[r²SCAN] CsK3Ta3BiO12 (R-3m, rhombohedral): atomic volume = 13.4 Å^3/atom
[BEEF-vdW] TaMnNiRh5 (Pmmm): atomic volume = 14.2 Å^3/atom
[GGA-PBEsol] Ga3BN2As2 (P1) (remark: doubtful: it relaxed to a cell whose proportions differ from the given one's by over 8%): atomic volume = 14.5 Å^3/atom
[rev-vdW-DF2] Au2AlGaS4 (I222): atomic volume = 21.5 Å^3/atom
[r²SCAN] PtPdZn4 (C2/m, monoclinic): atomic volume = 14.0 Å^3/atom
[PET-OMat-S (machine-learned potential)] AgCuIn2Te4 (I-42m): atomic volume = 33.0 Å^3/atom
[rVV10] Ge3As2P (C2/m): atomic volume = 23.7 Å^3/atom
[GGA-PBEsol] Cd2SSe (I-42d, tetragonal): atomic volume = 26.3 Å^3/atom
[r²SCAN] Hg2Tl4SeO (P2/m, monoclinic) (remark: doubtful: it relaxed to a cell whose proportions differ from the given one's by over 8%): atomic volume = 30.1 Å^3/atom
[PET-OMat-S (machine-learned potential)] VCrFe10Pd4 (Cmmm, orthorhombic) (remark: doubtful: it relaxed to a cell whose proportions differ from the given one's by over 8%): atomic volume = 12.8 Å^3/atom
[HSE] NbW6Al (C2/m, monoclinic): atomic volume = 15.9 Å^3/atom
[HISS] SrInAlS4 (P4/nbm): atomic volume = 25.2 Å^3/atom
[SG4] Ti3Sn (Pm-3m): atomic volume = 17.4 Å^3/atom
[GGA-PBEsol] Hf3Zr3In8 (Amm2, orthorhombic): atomic volume = 22.9 Å^3/atom
[PET-OMat-S (machine-learned potential)] Nb2Ni3Si Laves phase: atomic volume = 13.1 Å^3/atom
[GGA-PBEsol] BaAs3 (P21/c, monoclinic): atomic volume = 27.7 Å^3/atom